compound; symmetry; case; functional; remark; C_Q(⁶³Cu) [MHz]
HfSiO4; I41/amd; Cu on Hf's site, charge -2, spin 1/2, about C2v symmetry, nucleus: Cu with 4 O at 2.06 to 2.11 Å, part of the defect and with the most spin; DD-PBE0 on HSE06 geometries; not checked against measurements; 140
wurtzite zinc monoxide; P6₃mc; (S_O + Cu_Zn) complex, charge +2, spin 1/2, about C1 symmetry, nucleus: Cu with 2 O at 1.82 Å, 1 S at 2.18 Å and 2 Zn at 2.59 to 2.72 Å, part of the defect and with the most spin; DD-PBE0 on HSE06 geometries; not checked against measurements; -36.2